hafnium tantalum carbide HfTaC2 [R-3m, #166] by GGA-PBEsol -> near-Fermi-level density of states (DOS, window half-width ≈ 0.2 eV) 0.276 states/eV per atom, mean Fermi velocity ⟨v_F⟩ 7.485 10⁵ m/s
Co-Ir compound Co7Ir3 [P3m1, #156] by r²SCAN -> near-Fermi-level density of states (DOS, window half-width ≈ 0.2 eV) 0.808 states/eV per atom, spin polarisation near the Fermi level -44.17 %, largest atomic spin magnetic moment 2.077 Bohr magnetons
tetragonal Nb4N3, -2.4% biaxial (001) strain at constant perpendicular cell length by LDA -> near-Fermi-level density of states (DOS, window half-width ≈ 0.2 eV) 0.363 states/eV per atom, strain energy 37.88 meV per atom, mean in-plane normal stress in the tension-positive convention -23.15 GPa
manganese niobium arsenide MnNbAs2 [P-3m1, #164], +2% biaxial (0001) strain at constant perpendicular cell length by GGA-PBE (remark: doubtful: it relaxed to a cell whose proportions differ from the given one's by over 8%) -> near-Fermi-level density of states (DOS, window half-width ≈ 0.2 eV) 0.508 states/eV per atom, mean Fermi velocity ⟨v_F⟩ 3.410 10⁵ m/s, spin polarisation near the Fermi level -35.18 %, largest atomic spin magnetic moment 3.753 Bohr magnetons, strain energy 7.745 meV per atom, mean in-plane normal stress in the tension-positive convention 3.581 GPa
T′-praseodymium cuprate by r²SCAN -> near-Fermi-level density of states (DOS, window half-width ≈ 0.2 eV) 0.468 states/eV per atom, spin polarisation near the Fermi level 82.28 %, largest atomic spin magnetic moment 1.713 Bohr magnetons [lab value: ordered moment 0.4 μB (for Cu, neutron scattering)]
Ti [Fm-3m] by rev-vdW-DF2 -> near-Fermi-level density of states (DOS, window half-width ≈ 0.2 eV) 1.694 states/eV per atom, mean Fermi velocity ⟨v_F⟩ 3.500 10⁵ m/s, VRH shear modulus G 36.61 GPa, E_VRH 99.14 GPa, elastic constant C11 139.2 GPa, elastic constant C12 100.1 GPa [lab value: Ti (P63/mmc): Young's modulus 110 GPa (annealed); Ti (α, P63/mmc): shear modulus 45.6 GPa]
beryllium yttrium niobium silicide Be2YNbSi2 [P-3m1, #164] by GGA-PBE -> near-Fermi-level density of states (DOS, window half-width ≈ 0.2 eV) 0.215 states/eV per atom
titanium borate [R-3c, #167], lattice parameters set to LuBO3 values by GGA-PBEsol -> near-Fermi-level density of states (DOS, window half-width ≈ 0.2 eV) 0.824 states/eV per atom, spin polarisation near the Fermi level 100 %, largest atomic spin magnetic moment 0.841 Bohr magnetons
LaGe2 [P6/mmm] by LDA -> near-Fermi-level density of states (DOS, window half-width ≈ 0.2 eV) 0.617 states/eV per atom, mean Fermi velocity ⟨v_F⟩ 6.021 10⁵ m/s
Ba2Sn2Se3Te3 [P-6m2, #187], under 2 GPa pressure by GGA-PBE (remark: doubtful) -> near-Fermi-level density of states (DOS, window half-width ≈ 0.2 eV) 0.375 states/eV per atom
cadmium silicon phosphide [R3m, #160] by AM05 -> near-Fermi-level density of states (DOS, window half-width ≈ 0.2 eV) 0.274 states/eV per atom, mean Fermi velocity ⟨v_F⟩ 3.616 10⁵ m/s
infinite-layer SrCuO2 [P4/mmm] by LDA (remark: doubtful) -> near-Fermi-level density of states (DOS, window half-width ≈ 0.2 eV) 0.174 states/eV per atom
molybdenum rhenium telluride MoReTe4 [P-6m2, #187] by r2SCAN+rVV10 -> near-Fermi-level density of states (DOS, window half-width ≈ 0.2 eV) 0.318 states/eV per atom, spin polarisation near the Fermi level 78.26 %, largest atomic spin magnetic moment 1.002 Bohr magnetons
barium tungsten selenide Ba3WSe6 [Fm-3m, #225] by rSCAN (remark: doubtful) -> near-Fermi-level density of states (DOS, window half-width ≈ 0.2 eV) 0.320 states/eV per atom
PbZnSiS4 [R3m], -0.5% biaxial strain in the (0001) plane by GGA-PBEsol -> near-Fermi-level density of states (DOS, window half-width ≈ 0.2 eV) 0.245 states/eV per atom
Mn-Fe-Pt compound MnFe2Pt [Pmm2, #25] by r²SCAN -> near-Fermi-level density of states (DOS, window half-width ≈ 0.2 eV) 0.633 states/eV per atom, spin polarisation near the Fermi level -53.73 %, largest atomic spin magnetic moment 3.725 Bohr magnetons
Cu2NF [P-4m2, #115], under 15 GPa pressure by r²SCAN -> near-Fermi-level density of states (DOS, window half-width ≈ 0.2 eV) 0.289 states/eV per atom, mean Fermi velocity ⟨v_F⟩ 3.791 10⁵ m/s
Pt-Au compound PtAu [R-3m, #166], biaxially strained by -0.8% in the (0001) plane by optB88-vdW -> near-Fermi-level density of states (DOS, window half-width ≈ 0.2 eV) 0.548 states/eV per atom, mean Fermi velocity ⟨v_F⟩ 6.695 10⁵ m/s
potassium tungsten thallium fluoride K2WTlF6 [Fm-3m, #225] by rev-vdW-DF2 -> near-Fermi-level density of states (DOS, window half-width ≈ 0.2 eV) 1.548 states/eV per atom
nitinol [P-6m2, #187], under 7.5 GPa pressure by PW91 -> near-Fermi-level density of states (DOS, window half-width ≈ 0.2 eV) 1.261 states/eV per atom, mean Fermi velocity ⟨v_F⟩ 2.416 10⁵ m/s
Heusler TaCo2Sn by r²SCAN -> near-Fermi-level density of states (DOS, window half-width ≈ 0.2 eV) 0.392 states/eV per atom, mean Fermi velocity ⟨v_F⟩ 3.104 10⁵ m/s, spin polarisation near the Fermi level 32.98 %, largest atomic spin magnetic moment 1.458 Bohr magnetons
Bi [P4/nmm], at 1.5 GPa by r²SCAN (remark: doubtful) -> near-Fermi-level density of states (DOS, window half-width ≈ 0.2 eV) 0.543 states/eV per atom, mean Fermi velocity ⟨v_F⟩ 14.21 10⁵ m/s
copper lead phosphide CuPbP2 [I-42d, #122] by GGA-PBEsol -> near-Fermi-level density of states (DOS, window half-width ≈ 0.2 eV) 0.507 states/eV per atom
gold cadmium tin telluride Au2CdSnTe4 [I-42m, #121], under 1 GPa pressure by GGA-PBE -> near-Fermi-level density of states (DOS, window half-width ≈ 0.2 eV) 0.108 states/eV per atom
zirconium tantalum tungsten nitride ZrTaW2N4 [R-3m, #166] by GGA-PBE -> near-Fermi-level density of states (DOS, window half-width ≈ 0.2 eV) 0.480 states/eV per atom
lithium cadmium germanide Li2CdGe [P-6m2, #187] by r²SCAN -> near-Fermi-level density of states (DOS, window half-width ≈ 0.2 eV) 0.459 states/eV per atom, mean Fermi velocity ⟨v_F⟩ 8.203 10⁵ m/s
Ni-Cu-Al compound NiCuAl4 [P4/mmm, #123] by GGA-PBE -> near-Fermi-level density of states (DOS, window half-width ≈ 0.2 eV) 0.361 states/eV per atom
B2 AuMg [Pm-3m] by GGA-PBE -> near-Fermi-level density of states (DOS, window half-width ≈ 0.2 eV) 0.289 states/eV per atom, mean Fermi velocity ⟨v_F⟩ 13.37 10⁵ m/s
bcc potassium by r2SCAN+D4 -> near-Fermi-level density of states (DOS, window half-width ≈ 0.2 eV) 0.703 states/eV per atom, mean Fermi velocity ⟨v_F⟩ 8.893 10⁵ m/s, VRH shear modulus G 1.30 GPa, E_VRH 3.45 GPa, elastic constant C11 3.88 GPa, elastic constant C12 3.07 GPa [lab value: shear modulus 1.3 GPa (bcc), Young's modulus 3.4 GPa, C11 3.7 GPa (cubic, single crystal, 295 K), C12 3.14 GPa (A2, single crystal, 298 K, adiabatic)]
Al4PBi2Sb [P3m1, #156] by GGA-PBEsol -> near-Fermi-level density of states (DOS, window half-width ≈ 0.2 eV) 0.052 states/eV per atom
Ru-Ni compound RuNi [P3m1, #156] by GGA-PBE -> near-Fermi-level density of states (DOS, window half-width ≈ 0.2 eV) 1.294 states/eV per atom
SrGeAs2 [P3m1] by PBE+D3(BJ) -> near-Fermi-level density of states (DOS, window half-width ≈ 0.2 eV) 0.635 states/eV per atom, mean Fermi velocity ⟨v_F⟩ 1.948 10⁵ m/s